Simulation summary

Task: estimate the r²SCAN+rVV10 result for a neutral Ti vacancy in β-TiCl3 [P63/mcm] (24-atom cell) (remark: doubtful).
Answer: total magnetic moment per cell 0.067 Bohr magnetons

Task: estimate the PBEsol result for a Hf_Sc center (site 1 of 2) in Sc2InN3 [P-3m1] (on 1 of 12 sublattice sites) (remark: doubtful: it includes the strain energy of another functional's geometry).
Answer: substitutional energy -0.26 eV

Task: estimate the PBE+D3(BJ) result for a Bi_Nb center in 1T-NbSe2 (25% Bi-doped).
Answer: electronic DOS in a window of about ±0.4 eV centered on the Fermi energy 0.406 states/eV per atom

Task: estimate the PBEsol result for ordered Al0.8Ga0.2As [Cm].
Answer: unit-cell edge length a 6.945 Å, b-axis lattice constant 4.026 Å, cell parameter along the c axis 16.52 Å, mass per unit volume 4.009 g/cm^3, average nearest-neighbor distance 2.456 Å and mean Al–neighbor distance (4 nearest neighbors) 2.459 Å

Task: estimate the optB88-vdW result for a sheet of Ga2SeS [R3m] (1 layer).
Answer: calculated energy band gap 2.16 eV

Q: What does MACE-MPA-0 (machine-learned potential) give for FeCo2Pd5 [Pm]?
A: The volume per atom is 14.1 A^3/atom.

Task: estimate the PBEsol result for a (0001)-oriented film of Cu (ca. 8 Å thick, outermost copper exchanged for rhodium).
Answer: average nearest-neighbor distance 2.523 Å, out-of-plane distance between the outermost atoms 6.382 Å and first-neighbor distance from a substitutional site to the film's host atoms 2.605 Å

Task: estimate the r2SCAN result for a neutral V_Ge center (site 1 of 2) in ordered Si0.5Ge2.5N4 [I-4] (28-atom host supercell).
Answer: calculated max. energy gap near E_F 1.074 eV and calculated gap between the highest occupied and lowest unoccupied levels 0.544 eV

Task: estimate the revPBE+D3(BJ) result for Li8SrCaB4O12 [P2/m] (remark: doubtful: it includes the strain energy of another functional's geometry).
Answer: ΔH_f -2.48 eV per atom

Q: What does MACE-MPA-0 (machine-learned potential) give for a neutral V_O center (site 1 of 3) in SiO2 [Imma] (oxygen-rich, 36 atoms/cell)?
A: The energy of formation is 5.78 eV.

Q: What does WC give for the (100) surface of BeO [P42/mnm] (11.5 Å film) (remark: doubtful: it includes the strain energy of another functional's geometry)?
A: The specific surface energy is 1.39 J/m2.

Q: What does PBEsol give for ZrS [P4/nmm]?
A: The calculated energy band gap is 0.00 eV.
When ZrS (NaCl type, Fm-3m) is measured, the band gap is 0 eV (a metal, no gap).

Task: estimate the PBE result for a Nb_Ti center in Hf2TiSe6 [P-3m1] (on 1 of 4 sublattice sites) (remark: doubtful: it includes the strain energy of another functional's geometry).
Answer: substitutional energy 0.98 eV

Task: estimate the WC result for HfTi2Fe [P4/mmm] (remark: doubtful: it includes the strain energy of another functional's geometry).
Answer: ΔH_f -0.15 eV per atom

Task: estimate the PBE result for BaSrHfTiO6 [Cm].
Answer: mixing energy relative to BaSrTi2O6 and BaSrHf2O6 in the Imm2 structure 10.02 meV per atom

Task: estimate the rSCAN result for Co2NiSi6 [P-3m1].
Answer: electronic DOS in a window of about ±0.4 eV centered on the Fermi energy 0.223 states/eV per atom

Q: What does r²SCAN+D3(BJ) give for a sheet of WMoS2Te2 [Cm] (2 layers)?
A: The ionization potential is 5.09 eV.

Q: What does vdW-DF-cx give for a 2D slab of Pt2SSe2Te [P3m1] (2L) (remark: doubtful)?
A: The vacuum work function is 4.85 eV.

Task: estimate the PBE result for a neutral Au_i center in ScAu3 [P6_3/mmc] (24-atom host supercell).
Answer: electronic DOS in a window of about ±0.4 eV centered on the Fermi energy 0.490 states/eV per atom

Q: What does HSE06@PBE give for ordered Sn0.75Ge0.25F2 [C2]?
A: The calculated energy band gap is 4.20 eV.

Q: What does PBE give for Si3GeCSn [P1] (remark: doubtful: it includes the strain energy of another functional's geometry)?
A: The ΔH_f is 0.24 eV per atom.

Q: What does PBE give for the (10-10) hexagonal diamond Si surface [P6_3/mmc] (H-terminated 10.0 Å slab)?
A: The surface energy γ relative to the bulk crystal and gas-phase H2 is 0.142 J/m2.

Task: estimate the PBE+D3(BJ) result for the (10-10) AlN surface (slab thickness = 5.4 Å) (remark: doubtful: it includes the strain energy of another functional's geometry).
Answer: specific surface energy 2.44 J/m2

Q: What does HSE06@PBE give for the (010) Ga2AlSbAs2 surface [Imm2] (slab thickness = 18.8 Å)?
A: The calculated min. direct gap is 1.111 eV.